DFT results

| Crystal | Symmetry | Functional | Energy relative to the Pmmn structure [meV/atom] |
|---|---|---|---|
| orthorhombic O$_{5}$Ta$_{2}$ | Cmmm, No. 65 | optB88-vdW | 0.00 |
| orthorhombic HfO$_{4}$Zr | Cmmm, No. 65 | GGA-PBEsol | 34.43 |